Simulation summary

When substitutional lithium on the ruthenium site (Li_Ru) in WC-type RuB (1 out of 18) is calculated with r²SCAN, the substitution energy is 2.34 eV.

We ran r²SCAN on substitutional copper on the nickel site (Cu_Ni) in Ni2PdPtSi2 (space group P4mm, tetragonal) (1 out of 8) and found that its substitution energy is 1.14 eV.